Calculated properties

* gaseous InBr2⁺, singlet, cation of: indium dibromide: ωB97X-D3(BJ) In–Br distance (center to ligand) 2.329 Å, angle subtended at In by two Br atoms 180 deg